DFT results

With HISS, we obtain for N_O in hafnium zirconate (HfZrO4) (Pc, monoclinic) (on the O site with 2 Hf + 2 Zr neighbours at a mean 2.19 Å, net spin 1 μB at charge +6 and 0 μB at charge +5) (remark: it has rearranged away from the named sites; one charge is never the lowest (negative U); an unsure charge correction; a lower structure may be missing; from an extrapolated curve; such values missed their lab check) a reorganisation energy λ for q = +5, starting at the q = +6 equilibrium geometry of 1.46 eV and an electron–phonon coupling strength (Huang–Rhys factor) in charge state +5, from the geometry of charge state +6 of 45. Calculations on Se_O in monoclinic zirconium(IV) oxide (P2_1/c, monoclinic) (on the O site with 3 Zr neighbours at a mean 2.09 Å, net spin 0 μB at charge 0 and 1 μB at charge -1) with DD-r2SCAN (remark: from an extrapolated curve; such values missed their lab check) yield a reorganisation energy λ for q = -1, starting at the q = 0 equilibrium geometry of 0.64 eV and an electron–phonon coupling strength (Huang–Rhys factor) in charge state -1, from the geometry of charge state 0 of 14. Calculations on interstitial Ta in zinc-blende GaAs (F-43m) (net spin 3 μB at charge +2 and 2 μB at charge +1) with HSE (remark: such values missed their lab check) yield a reorganisation energy λ for q = +2, starting at the q = +1 equilibrium geometry of 0.20 eV, an electron–phonon coupling strength (Huang–Rhys factor) in charge state +2, from the geometry of charge state +1 of 14, an effective phonon energy ħΩ in charge state +2, along the +2/+1 configuration coordinate of 14 meV, a reorganisation energy λ for q = +1, starting at the q = +2 equilibrium geometry of 0.19 eV, an electron–phonon coupling strength (Huang–Rhys factor) in charge state +1, from the geometry of charge state +2 of 11 and an effective phonon energy ħΩ in charge state +1, along the +2/+1 configuration coordinate of 16 meV. Calculations on a substitutional manganese atom in diamond (C) (net spin 2 μB at charge +1 and 1 μB at charge 0) with DD-r2SCAN (remark: such values missed their lab check) yield a reorganisation energy λ for q = +1, starting at the q = 0 equilibrium geometry of 0.06 eV, an electron–phonon coupling strength (Huang–Rhys factor) in charge state +1, from the geometry of charge state 0 of 0.53, an effective phonon energy ħΩ in charge state +1, along the +1/0 configuration coordinate of 111 meV, a reorganisation energy λ for q = 0, starting at the q = +1 equilibrium geometry of 0.06 eV, an electron–phonon coupling strength (Huang–Rhys factor) in charge state 0, from the geometry of charge state +1 of 0.53 and an effective phonon energy ħΩ in charge state 0, along the +1/0 configuration coordinate of 113 meV. Calculations on the Na_i-Au_Si associate in elemental silicon (Si) (net spin 1 μB at charge +1 and 0 μB at charge 0) with DD-r2SCAN (remark: the spin is unsure; such values missed their lab check) yield a reorganisation energy λ for q = +1, starting at the q = 0 equilibrium geometry of 0.12 eV, an electron–phonon coupling strength (Huang–Rhys factor) in charge state +1, from the geometry of charge state 0 of 5.8, an effective phonon energy ħΩ in charge state +1, along the +1/0 configuration coordinate of 20 meV, a reorganisation energy λ for q = 0, starting at the q = +1 equilibrium geometry of 0.12 eV, an electron–phonon coupling strength (Huang–Rhys factor) in charge state 0, from the geometry of charge state +1 of 5.8 and an effective phonon energy ħΩ in charge state 0, along the +1/0 configuration coordinate of 20 meV. With HSE, we obtain for the V_Si-P_Ge associate in zinc-blende SiGe (an ordered alloy, net spin 0 μB at charge +1 and 1 μB at charge 0) (remark: such values missed their lab check) a reorganisation energy λ for q = +1, starting at the q = 0 equilibrium geometry of 0.12 eV, an electron–phonon coupling strength (Huang–Rhys factor) in charge state +1, from the geometry of charge state 0 of 9.5, an effective phonon energy ħΩ in charge state +1, along the +1/0 configuration coordinate of 13 meV, a reorganisation energy λ for q = 0, starting at the q = +1 equilibrium geometry of 0.15 eV, an electron–phonon coupling strength (Huang–Rhys factor) in charge state 0, from the geometry of charge state +1 of 11 and an effective phonon energy ħΩ in charge state 0, along the +1/0 configuration coordinate of 14 meV. With r²SCAN, we obtain for Ir_Ti in rutile (titanium(IV) oxide) (net spin 3 μB at charge +2 and 2 μB at charge +1) (remark: depends on the cell's size; such values missed their lab check) a reorganisation energy λ for q = +2, starting at the q = +1 equilibrium geometry of 0.69 eV, an electron–phonon coupling strength (Huang–Rhys factor) in charge state +2, from the geometry of charge state +1 of 11, an effective phonon energy ħΩ in charge state +2, along the +2/+1 configuration coordinate of 49 meV, a reorganisation energy λ for q = +1, starting at the q = +2 equilibrium geometry of 0.73 eV, an electron–phonon coupling strength (Huang–Rhys factor) in charge state +1, from the geometry of charge state +2 of 12 and an effective phonon energy ħΩ in charge state +1, along the +2/+1 configuration coordinate of 49 meV. Calculations on F on O's site next to a vacancy of O in alpha-Al2O3 (R-3c) (net spin 0 μB at charge -1 and 1 μB at charge -2) with DD-r2SCAN (remark: a lower electronic state was found; the same atoms are lower as another defect; such values missed their lab check) yield a reorganisation energy λ for q = -1, starting at the q = -2 equilibrium geometry of 1.55 eV, an electron–phonon coupling strength (Huang–Rhys factor) in charge state -1, from the geometry of charge state -2 of 26, an effective phonon energy ħΩ in charge state -1, along the -1/-2 configuration coordinate of 51 meV, a reorganisation energy λ for q = -2, starting at the q = -1 equilibrium geometry of 1.48 eV, an electron–phonon coupling strength (Huang–Rhys factor) in charge state -2, from the geometry of charge state -1 of 25 and an effective phonon energy ħΩ in charge state -2, along the -1/-2 configuration coordinate of 50 meV. Calculations on Fe_i in monoclinic hafnium(IV) oxide (net spin 3 μB at charge +1 and 2 μB at charge 0) with HISS (remark: such values missed their lab check) yield a reorganisation energy λ for q = +1, starting at the q = 0 equilibrium geometry of 1.37 eV. With HSE, we obtain for O_As in aluminium arsenide (AlAs) (net spin 0 μB at charge +1 and 1 μB at charge 0) (remark: such values missed their lab check) a reorganisation energy λ for q = +1, starting at the q = 0 equilibrium geometry of 0.54 eV, an electron–phonon coupling strength (Huang–Rhys factor) in charge state +1, from the geometry of charge state 0 of 24, an effective phonon energy ħΩ in charge state +1, along the +1/0 configuration coordinate of 22 meV, a reorganisation energy λ for q = 0, starting at the q = +1 equilibrium geometry of 0.37 eV, an electron–phonon coupling strength (Huang–Rhys factor) in charge state 0, from the geometry of charge state +1 of 15 and an effective phonon energy ħΩ in charge state 0, along the +1/0 configuration coordinate of 23 meV. With r²SCAN, we obtain for Cd on Ti's site in tetragonal SrTiO3 (I4/mcm) (net spin 1 μB at charge +1 and 0 μB at charge 0, in a metastable form at charge 0) (remark: one charge would lose its carrier to a band; depends on the cell's size; may include a distortion of the host itself; from an extrapolated curve; such values missed their lab check) a reorganisation energy λ for q = +1, starting at the q = 0 equilibrium geometry of 0.64 eV and an electron–phonon coupling strength (Huang–Rhys factor) in charge state +1, from the geometry of charge state 0 of 19. With HSE, we obtain for a vacancy of W in 2H-WSe2 (P63/mmc) (net spin 2 μB at charge -2 and 1 μB at charge -3) (remark: the spin is unsure; an unsure charge correction; such values missed their lab check) a reorganisation energy λ for q = -2, starting at the q = -3 equilibrium geometry of 0.08 eV, an electron–phonon coupling strength (Huang–Rhys factor) in charge state -2, from the geometry of charge state -3 of 6.8, an effective phonon energy ħΩ in charge state -2, along the -2/-3 configuration coordinate of 11 meV, a reorganisation energy λ for q = -3, starting at the q = -2 equilibrium geometry of 0.04 eV, an electron–phonon coupling strength (Huang–Rhys factor) in charge state -3, from the geometry of charge state -2 of 3.8 and an effective phonon energy ħΩ in charge state -3, along the -2/-3 configuration coordinate of 10 meV. Calculations on Mo_Ge in rutile germanium(IV) oxide (P4_2/mnm, tetragonal) (net spin 1 μB at charge +1 and 2 μB at charge 0) with DD-r2SCAN (remark: such values missed their lab check) yield a reorganisation energy λ for q = +1, starting at the q = 0 equilibrium geometry of 0.89 eV, an electron–phonon coupling strength (Huang–Rhys factor) in charge state +1, from the geometry of charge state 0 of 11, an effective phonon energy ħΩ in charge state +1, along the +1/0 configuration coordinate of 80 meV, a reorganisation energy λ for q = 0, starting at the q = +1 equilibrium geometry of 0.90 eV, an electron–phonon coupling strength (Huang–Rhys factor) in charge state 0, from the geometry of charge state +1 of 11 and an effective phonon energy ħΩ in charge state 0, along the +1/0 configuration coordinate of 80 meV. Calculations on a vacancy of Ga next to interstitial F in wurtzite GaN (P63mc) (net spin 2 μB at charge 0 and 1 μB at charge -1) with HSE (remark: the same atoms are lower as another defect; the spin is unsure; such values missed their lab check) yield a reorganisation energy λ for q = 0, starting at the q = -1 equilibrium geometry of 0.52 eV, an electron–phonon coupling strength (Huang–Rhys factor) in charge state 0, from the geometry of charge state -1 of 13, an effective phonon energy ħΩ in charge state 0, along the 0/-1 configuration coordinate of 32 meV, a reorganisation energy λ for q = -1, starting at the q = 0 equilibrium geometry of 0.59 eV, an electron–phonon coupling strength (Huang–Rhys factor) in charge state -1, from the geometry of charge state 0 of 14 and an effective phonon energy ħΩ in charge state -1, along the 0/-1 configuration coordinate of 35 meV. With HISS, we obtain for Sn on Zn's site in ZnTe (F-43m) (net spin 0 μB at charge +2 and 1 μB at charge +1) (remark: such values missed their lab check) a reorganisation energy λ for q = +2, starting at the q = +1 equilibrium geometry of 0.36 eV, an electron–phonon coupling strength (Huang–Rhys factor) in charge state +2, from the geometry of charge state +1 of 21, an effective phonon energy ħΩ in charge state +2, along the +2/+1 configuration coordinate of 16 meV, a reorganisation energy λ for q = +1, starting at the q = +2 equilibrium geometry of 0.38 eV, an electron–phonon coupling strength (Huang–Rhys factor) in charge state +1, from the geometry of charge state +2 of 24 and an effective phonon energy ħΩ in charge state +1, along the +2/+1 configuration coordinate of 15 meV. Calculations on Sb_Y in cubic yttrium sesquioxide (Ia-3, cubic) (on the Y site with 6 O neighbours at a mean 2.28 Å, net spin 0 μB at charge 0 and 1 μB at charge -1, in a metastable form at charge -1) with DD-r2SCAN (remark: one charge is never the lowest (negative U); from an extrapolated curve; such values missed their lab check) yield a reorganisation energy λ for q = -1, starting at the q = 0 equilibrium geometry of 2.09 eV and an electron–phonon coupling strength (Huang–Rhys factor) in charge state -1, from the geometry of charge state 0 of 91. With HSE, we obtain for Ag_Ga in gallium monophosphide (GaP) (net spin 2 μB at charge 0 and 1 μB at charge -1) (remark: the spin is unsure; such values missed their lab check) a reorganisation energy λ for q = 0, starting at the q = -1 equilibrium geometry of 0.12 eV, an electron–phonon coupling strength (Huang–Rhys factor) in charge state 0, from the geometry of charge state -1 of 6.7, an effective phonon energy ħΩ in charge state 0, along the 0/-1 configuration coordinate of 16 meV, a reorganisation energy λ for q = -1, starting at the q = 0 equilibrium geometry of 0.13 eV, an electron–phonon coupling strength (Huang–Rhys factor) in charge state -1, from the geometry of charge state 0 of 6.9 and an effective phonon energy ħΩ in charge state -1, along the 0/-1 configuration coordinate of 17 meV. With r²SCAN, we obtain for the Hf_Si-C_Si associate in beta-trisilicon tetranitride (net spin 1 μB at charge -1 and 0 μB at charge -2) (remark: it has rearranged away from the named sites; from an extrapolated curve; such values missed their lab check) a reorganisation energy λ for q = -1, starting at the q = -2 equilibrium geometry of 2.77 eV. Calculations on the V_Ga-Ca_Ga associate in monoclinic gallium sesquioxide (on the Ga site with 4 O neighbours at a mean 1.84 Å and the Ga site with 6 O neighbours at a mean 2.00 Å, net spin 2 μB at charge +2 and 1 μB at charge +1, in a metastable form at charge +2 and +1) with HSE (remark: one charge is never the lowest (negative U); the same atoms are lower as another defect; may be a broken-symmetry spin state; from an extrapolated curve; such values missed their lab check) yield a reorganisation energy λ for q = +2, starting at the q = +1 equilibrium geometry of 1.14 eV and an electron–phonon coupling strength (Huang–Rhys factor) in charge state +2, from the geometry of charge state +1 of 28. With r²SCAN, we obtain for interstitial H in BN (F-43m) (net spin 0 μB at charge +1 and 1 μB at charge 0) (remark: such values missed their lab check) a reorganisation energy λ for q = +1, starting at the q = 0 equilibrium geometry of 0.72 eV, an electron–phonon coupling strength (Huang–Rhys factor) in charge state +1, from the geometry of charge state 0 of 7.2, an effective phonon energy ħΩ in charge state +1, along the +1/0 configuration coordinate of 90 meV, a reorganisation energy λ for q = 0, starting at the q = +1 equilibrium geometry of 0.94 eV, an electron–phonon coupling strength (Huang–Rhys factor) in charge state 0, from the geometry of charge state +1 of 8.1 and an effective phonon energy ħΩ in charge state 0, along the +1/0 configuration coordinate of 111 meV. With r²SCAN, we obtain for P on Si's site next to interstitial H in α-quartz SiO2 (P3221) (net spin 1 μB at charge -1 and 0 μB at charge -2, in a metastable form at charge -1) (remark: one charge is never the lowest (negative U); the pair isn't bound at some charges; such values missed their lab check) a reorganisation energy λ for q = -1, starting at the q = -2 equilibrium geometry of 1.40 eV, an electron–phonon coupling strength (Huang–Rhys factor) in charge state -1, from the geometry of charge state -2 of 48, an effective phonon energy ħΩ in charge state -1, along the -1/-2 configuration coordinate of 24 meV, a reorganisation energy λ for q = -2, starting at the q = -1 equilibrium geometry of 1.75 eV, an electron–phonon coupling strength (Huang–Rhys factor) in charge state -2, from the geometry of charge state -1 of 53 and an effective phonon energy ħΩ in charge state -2, along the -1/-2 configuration coordinate of 28 meV. Calculations on Hg on Sn's site in rutile SnO2 (P42/mnm) (net spin 1 μB at charge -1 and 0 μB at charge -2) with DD-r2SCAN (remark: such values missed their lab check) yield a reorganisation energy λ for q = -1, starting at the q = -2 equilibrium geometry of 0.80 eV, an electron–phonon coupling strength (Huang–Rhys factor) in charge state -1, from the geometry of charge state -2 of 16, an effective phonon energy ħΩ in charge state -1, along the -1/-2 configuration coordinate of 42 meV, a reorganisation energy λ for q = -2, starting at the q = -1 equilibrium geometry of 0.91 eV, an electron–phonon coupling strength (Huang–Rhys factor) in charge state -2, from the geometry of charge state -1 of 18 and an effective phonon energy ħΩ in charge state -2, along the -1/-2 configuration coordinate of 42 meV. With r²SCAN, we obtain for N on O's site in hexagonal La2O3 (P-3m1) (net spin 1 μB at charge 0 and 0 μB at charge -1) (remark: such values missed their lab check) a reorganisation energy λ for q = 0, starting at the q = -1 equilibrium geometry of 0.79 eV, an electron–phonon coupling strength (Huang–Rhys factor) in charge state 0, from the geometry of charge state -1 of 25, an effective phonon energy ħΩ in charge state 0, along the 0/-1 configuration coordinate of 24 meV, a reorganisation energy λ for q = -1, starting at the q = 0 equilibrium geometry of 0.82 eV, an electron–phonon coupling strength (Huang–Rhys factor) in charge state -1, from the geometry of charge state 0 of 26 and an effective phonon energy ħΩ in charge state -1, along the 0/-1 configuration coordinate of 25 meV. With HSE, we obtain for interstitial H in MgO (Fm-3m) (net spin 0 μB at charge +1 and 1 μB at charge 0) (remark: one charge is never the lowest (negative U); from an extrapolated curve; such values missed their lab check) a reorganisation energy λ for q = 0, starting at the q = +1 equilibrium geometry of 2.54 eV.